First-principles data

Within LDA, Te<sub>P</sub> (next to 4 Al) in In<sub>2</sub>Al<sub>5</sub>P<sub>3</sub>As<sub>4</sub> in R3m (substitution level 1/9) (remark: doubtful: it includes the strain energy of another functional's geometry) is found to have a substitution energy of 1.23 eV. Within SG4, Sn<sub>Ga</sub> (site 2 of 3) in Y<sub>2</sub>RuNi<sub>3</sub>Ga<sub>4</sub> in P-4m2 (substitution level 1/16) (remark: doubtful: it includes the strain energy of another functional's geometry) is found to have a substitution energy of 0.18 eV. Br<sub>Se</sub> in Hf<sub>6</sub>CoSe<sub>2</sub> in P31m (substitution level 1/6) was studied in rev-vdW-DF2 (remark: doubtful: it includes the strain energy of another functional's geometry), where its substitution energy equals 2.07 eV. Cd<sub>In</sub> in InSeS in P2<sub>1</sub>/c (substitution level 1/8) was studied in PBEsol, where its substitution energy equals 0.93 eV. Within LDA, Sb substituting for Zn (site 4 of 5) in MgHg2Zn5S8 in P3m1 (1 in 15) (remark: doubtful: it includes the strain energy of another functional's geometry) is found to have a substitution energy of 3.00 eV. Within PBEsol, Se<sub>S</sub> in a sheet of YSI (substitution level 1/12) is found to have a substitution energy of 0.49 eV. Al<sub>In</sub> (site 1 of 4) in In<sub>4</sub>GaP<sub>2</sub>Sb<sub>3</sub> in P1 (substitution level 1/16) was studied in HSE06 (remark: doubtful: it includes the strain energy of another functional's geometry), where its substitution energy equals -0.36 eV. Within HSE06, Hf<sub>Sc</sub> in wolframite-type scandium niobate in P2/c (substitution level 1/4) (remark: doubtful: it includes the strain energy of another functional's geometry) is found to have a substitution energy of 1.27 eV.